Q: What does r2SCAN on HSE06 geometries give for a substitutional Mn impurity at the Ti site (MnTi) in anatase TiO2 (space group I4_1/amd) (charge -1, spin 2, about D2d symmetry, nucleus: Mn with 6 O at 1.90 to 2.02 Å, part of the defect and with the most spin) (remark: not checked against measurements)?
A: The ⁵⁵Mn NQCC (eQV_zz/h) is 38.1 MHz.